Simulation summary

## Ga2SiS (I-42d, no. 122)
Boltzmann equation in the hybrid HSE06 results
off-diagonal share of the lattice thermal conductivity at 300 K in an HSE06 BTE calculation: 1.45 %
anisotropy factor κ_lat(max)/κ_lat(min) at T = 300 K from the BTE with the HSE06 hybrid functional: 1.05
κ_L along the lowest-κ direction at 300 K (HSE06, BTE): 11.86 W/m-K
average phonon linewidth-to-frequency ratio at 300 K from the Boltzmann transport equation with HSE06: 1.56 %
mean phonon thermal conductivity at 300 K from Boltzmann transport with the HSE06 hybrid functional: 12.05 W/m-K
average lattice thermal conductivity at 300 K for a grain size of 20 nm (HSE06): 2.6 W/m-K

## CsSmCdTe3 (Cmcm), (041) surface
DFT (r2SCAN) results
γ_surf: 0.29 J/m2

## CeMg2Si2-type BaPd2As2
r2SCAN+rVV10, with independent particles results
film extinction coefficient at 193 nm: 1.59
film n at 193 nm: 1.77
layer thickness d (OD = 3, λ = 193 nm): 67 nm

## NaLaSe4 (P4/nbm)
r2SCAN+rVV10 results
theoretical E_g: 1.02 eV